β-Si3N4 in P63/m, interstitial Si, charge +3, spin 1/2, about Cs symmetry, nucleus: N with 3 Si at 1.74 to 1.76 Å, 1.74 Å from the atom with the most spin
functional: PBEsol on HSE06 geometries
isotropic ¹⁴N hyperfine coupling a: 8.45 MHz
axial ¹⁴N hyperfine coupling b (A∥ = a + 2b): 7.85 MHz
quadrupole coupling eQVzz/h of ¹⁴N: -1.51 MHz
net spin on the atom (in its Voronoi cell): 0.143 electrons